First-principles data

[HSE06] 2H-AlN, Zn_{Al}-Va_{Al} complex, charge -1, spin 3/2, about Cs symmetry, nucleus: Al with 4 N at 1.86 to 1.89 Å, 5.02 Å from the atom with the most spin, mean of 2 alike: ²⁷Al CQ = -2.75 MHz, asymmetry parameter η = 0.82, spin density integrated over the atom's Voronoi cell = -0.001 electrons, net s-electron spin within the atom's projector augmented-wave sphere = -0.003 electrons, integrated p spin density inside the atomic PAW sphere = -0.005 electrons, integrated d spin density inside the atomic PAW sphere = 0.004 electrons
[r2SCAN on HSE06 geometries] theta-Al2O3, Va_{Al}-H_{i} complex, charge 0, spin 1, on the Al site with 4 O at a mean 1.77 Å, about C1 symmetry, nucleus: Al with 4 O at 1.75 to 1.80 Å, 3.4 Å from the atom with the most spin: ²⁷Al CQ = -7.64 MHz, spin density integrated over the atom's Voronoi cell = -0.003 electrons